Simulation summary

rhombohedral Ge₃NiS₂Te₂ (R3̄m), at the lattice parameters of SnGe₃S₂Te₂ by r2SCAN -> computed band gap E_g 0.00 eV